r2SCAN+rVV10 gives the etch step (*Si)GeCl3 + Cl(g) → *Si• + GeCl4(g) (Cl• breaking the last Ge-Si back bond, from the Ge side) on Si(111) covered by 1 ML H (one per top Si atom) (A = 1.15 nm² per surface cell) (remark: this method missed its lab check on barriers; its electronic state is in doubt; semilocal DFT tends to lower or remove radicals' barriers; the saddle covers only a later part of the step) an E_TS − E_IS of 0.12 eV and an overall energy barrier, desorption included (largest energy rise from any state to any later state) of 0.33 eV.
transition-state theory on HSE06-D3(BJ)//r2SCAN+rVV10 predicts that tetrakis(dimethylamido)hafnium adsorbed on a full inhibitor layer of butanethiol (bound by BuSH + OH* → C4H9S* + H2O; 5.2 per nm²), less one molecule per cell, on amorphous InGaZnO4 with 6.9 OH per nm² (1.16 nm² cell) (remark: not checked against measurements; one patch of a glass that a learned potential made; the slab has a lower form; with estimated vibrations) has a common logarithm of k_des in s⁻¹ for the molecularly adsorbed species leaving intact at 150 °C of 12.9.
r²SCAN gives an extra F atom in amorphous Ta2N (mean over cells) (remark: not checked against measurements; a cell of the glass isn't fully settled; a most stable site has a host atom moved to another place, and a lower one may have been missed; a learned potential made the glass) a zero-point correction to the solution energy at the most stable site (from F2 gas) of 0.02 eV and a zero-point correction to the activation energy of diffusion of 0.00 eV.
r2SCAN on r2SCAN+rVV10 geometries gives a surface F atom (bonded to Si, and to Al of the adsorbate; 0.1 Å below the adsorbate-free surface's top heavy atom) beside reacted AlMe2(OiPr) (split into C4H10AlFO (with F from the slab, on F) and CH3 (on Si)) on β-Si3N4(0001) with 6.0 F and 6.0 NH per nm² (coverage 0.67 × 10¹⁴ cm⁻²) (remark: other products may be lower) a F Bader charge (ground state) of -0.90 e and a final-state partial charge on F from Bader analysis, including the charge of the core hole of -0.10 e.